Simulation summary

formula; system; method; remark; longitudinal bulk acoustic wave velocity along the c axis, open circuit [km/s]
wurtzite AlN with Be on 8.33% of the cation sites and Hf on 8.33% of the cation sites; stress-free, one quasi-random Al40Be4Hf4N48 cell; r2SCAN+rVV10; -; 9.05
wurtzite AlN with 12.5% Sr and 12.5% Zr on the cation sublattice; zero external stress, random alloy modelled by one Al36Sr6Zr6N48 SQS; r2SCAN+rVV10; -; 8.39
wurtzite Al0.67Sc0.33N with Y on 2.08% of the cation sites; stress-free, one quasi-random Al31Sc16YN48 cell; hybrid DFT (HSE06); -; 8.69
wurtzite GaN with 12.5% Be and 12.5% Hf on the cation sublattice; zero external stress, random alloy modelled by one Ga36Be6Hf6N48 SQS; DFT-LDA; not checked against measurements; 6.91
wurtzite AlN with 8.33% Mg and 8.33% Ti on the cation sublattice; zero external stress, random alloy modelled by one Al40Mg4Ti4N48 SQS; DFT (PBEsol); -; 9.87
Si-doped wurtzite AlN with Si on 6.25% of cation sites and charge-compensating vacancies on 2.08% of cation sites; (0001) film, +2% epitaxial strain, one Al44Si3N48 SQS supercell; DFT (r2SCAN); not checked against measurements; 10.62
wurtzite AlN with Ca on 8.33% of the cation sites and Zr on 8.33% of the cation sites; (0001) film at +1% biaxial strain, one quasi-random Al40Ca4Zr4N48 cell; r2SCAN+rVV10; not checked against measurements; 9.36
wurtzite AlN with 12.5% Mg and 12.5% Sn on the cation sublattice; zero external stress, random alloy modelled by one Al36Mg6Sn6N48 SQS; hybrid DFT (HSE06); -; 9.44